Calculated properties

thermal ALD Ru on Ru(0001), pulse sequence RuH2(PF3)4 → 1,3-cyclohexadiene, doses: 10 Pa for 2 s then 100 Pa for 10 s, with 5 s purges, chd: 1,3-cyclohexadiene | a mean-field microkinetic model on rev-vdW-DF2 (worse than guessing on published processes) (remark: this model missed its lab check; by-products leave only because the model's crowding weakens their binding; unlimited, CVD-like growth from an endless supply of gas, with solid C favoured) | net per-cycle Ru growth at 100 °C 0.26 atoms/nm²